Calculated properties

PBEsol gives Pt substituting for Ag in AgMnTiS4 (Imma) (1 in 4) an energy of substitution of 0.10 eV.

PBEsol predicts that Pb substituting for Sn in a sheet of Sn2HfF8 (1 in 8) has an energy of substitution of -0.06 eV.

r²SCAN+D4 gives Te substituting for Se (site 2 of 2) in InGa5Se2S4 (Cm) (1 in 6) (remark: doubtful: it includes the strain energy of another functional's geometry) an energy of substitution of 0.71 eV.

HSE06 predicts that Cr substituting for Ca in CaCu2O3 (Pmmn) (1 in 8) (remark: doubtful) has an energy of substitution of -6.04 eV.

LDA gives substitutional nickel on the platinum site in Sc$_{4}$PtAu$_{2}$Zn (R-3m, No. 166) (1 in 4) (remark: doubtful: it includes the strain energy of another functional's geometry) an energy of substitution of 1.68 eV.

PBEsol gives substitutional zirconium on the niobium site (site 2 of 2) in Ta$_{3}$Nb$_{2}$Mo$_{2}$P$_{7}$ (P3m1, No. 156) (1 in 6) an energy of substitution of -0.23 eV.

SOGGA predicts that substitutional nitrogen on the carbon site in SnSi$_{3}$CGe$_{3}$ (Pmm2, No. 25) (1 in 4) (remark: doubtful: it includes the strain energy of another functional's geometry) has an energy of substitution of -1.93 eV.

r2SCAN gives Bi substituting for Mg in MgF2 (Pbcn) (1 in 8) an energy of substitution of 7.62 eV.

r²SCAN+SOC predicts that Zn substituting for Ag in AgCuIn2Te4 (I-42m) (1 in 4) (remark: doubtful: it includes the strain energy of another functional's geometry) has an energy of substitution of 0.11 eV.

MS-PBEl gives substitutional platinum on the nickel site in Ni$_{2}$GaO$_{4}$ (I4$_{1}$/amd, No. 141) (1 in 8) (remark: doubtful: it includes the strain energy of another functional's geometry) an energy of substitution of 1.20 eV.

HSE06 gives substitutional indium on the titanium site in L12 TiRh$_{3}$ (1 in 8) an energy of substitution of 2.03 eV.

rVV10 gives substitutional antimony on the selenium site (site 1 of 2) in Mo$_{2}$VSe$_{2}$Te$_{4}$ (P3m1, No. 156) (1 in 8) (remark: doubtful) an energy of substitution of 1.24 eV.

LDA gives substitutional indium on the lead site (5-fold site) in Pb$_{3}$CdS$_{4}$ (Imm2, No. 44) (1 in 9) (remark: doubtful) an energy of substitution of 0.29 eV.

PET-OMat-S (machine-learned potential) gives substitutional carbon on the nitrogen site in MgCoNi$_{2}$N (P2/m, No. 10) (1 in 6) an energy of substitution of 0.26 eV.

HSE06 gives a P$_{N}$ center (site 1 of 3) in a sheet of copper(II) tetracyanoborate (1 in 8) an energy of substitution of 1.18 eV.

rev-vdW-DF2 predicts that Pb substituting for Ag in Y4Ag (I4/m) (1 in 5) (remark: doubtful: it includes the strain energy of another functional's geometry) has an energy of substitution of -0.28 eV.

HSE06 gives substitutional silver on the magnesium site in SrMg$_{2}$Cu$_{2}$Sn$_{2}$ (R-3m, No. 166) (1 in 8) an energy of substitution of 0.26 eV.

N12 gives substitutional lutetium on the yttrium site in hexagonal Y$_{3}$Ge$_{5}$ (P-62c, No. 190) (1 in 12) (remark: doubtful: it includes the strain energy of another functional's geometry) an energy of substitution of 0.26 eV.

r2SCAN gives substitutional antimony on the germanium site in Si$_{4}$C$_{3}$Ge (Amm2, No. 38) (1 in 4) (remark: doubtful) an energy of substitution of 2.07 eV.

PET-OMat-S (machine-learned potential) gives substitutional Se on the P site in Ce1 P2 Ru2 (I4/mmm) (on 1 of 10 sublattice sites) an energy of substitution of 1.35 eV.

SevenNet-l3i5 (machine-learned potential) gives substitutional Y on the Dy site in Dy1 Ni2 P2 (I4/mmm) (on 1 of 5 sublattice sites) an energy of substitution of 0.02 eV.

OFR2 predicts that substitutional iridium on the niobium site in L12 NbRu$_{3}$ (1 in 8) (remark: doubtful: it includes the strain energy of another functional's geometry) has an energy of substitution of 0.90 eV.

r²SCAN+rVV10 gives substitutional selenium on the phosphorus site (site 4 of 5) in ordered NbAs$_{0.125}$P$_{0.875}$ (Amm2, No. 38) (1 in 14) an energy of substitution of 0.49 eV.

PBEsol predicts that substitutional calcium on the platinum site in PtTe$_{2}$ (platinum ditelluride) (P-3m1, No. 164) (1 in 18) (remark: doubtful: it relaxed to a cell whose proportions differ from the given one's by over 8%) has an energy of substitution of -0.52 eV.

r2SCAN predicts that Sn substituting for Al in SrGaAlS4 (P4/nbm) (1 in 4) has an energy of substitution of 3.82 eV.

r²SCAN+D3(BJ) gives substitutional carbon on the nitrogen site (site 2 of 8) in ordered In$_{0.125}$Al$_{0.875}$N (Pm, No. 6) (1 in 16) (remark: doubtful: it includes the strain energy of another functional's geometry) an energy of substitution of 4.73 eV.

PBEsol predicts that Al substituting for Si (next to 6 Fe, 1 Ir and 6 Si) in Fe3IrSi4 (R3) (1 in 16) has an energy of substitution of 0.36 eV.

r2SCAN predicts that substitutional bromine on the nitrogen site in c-zirconium(IV) nitride (I-43d, No. 220) (1 in 16) has an energy of substitution of 5.41 eV.

PBEsol gives substitutional phosphorus on the nitrogen site (site 2 of 4) in ordered Sc$_{0.625}$Al$_{0.375}$N (P2/m, No. 10) (1 in 16) an energy of substitution of 4.43 eV.

r2SCAN gives Sn substituting for Al (site 2 of 2) in Ga2Al2BAs5 (R3m) (1 in 8) (remark: doubtful) an energy of substitution of 2.10 eV.

OFR2 gives substitutional sodium on the nickel site in Ni$_{2}$B (dinickel boride) (I4/mcm, No. 140) (1 in 16) (remark: doubtful: it includes the strain energy of another functional's geometry) an energy of substitution of 2.82 eV.

r2SCAN gives substitutional germanium on the phosphorus site in LaPS (Pnma, No. 62) (1 in 8) an energy of substitution of 1.05 eV.